Simulation summary

compound  symmetry  system  functional  remark  result
Cs2HfF6 (cesium hexafluorohafnate)  P-3m1  aluminum incorporated on the hafnium sublattice  DD-RSH-CAM  further charges may be stable  trap level Et − Ev (+1/0) 2.16 eV; trap depth Ec − Et (+1/0) 11.35 eV; trap level Et − Ev (0/-1) 5.08 eV; trap depth Ec − Et (0/-1) 8.43 eV
Ir1 P1 Sb1  P21/c  sulfur incorporated on the phosphorus sublattice  r²SCAN with HSE06 band edges  further charges may be stable  trap level Et − Ev (+1/-1) 1.03 eV; trap depth Ec − Et (+1/-1) 0.43 eV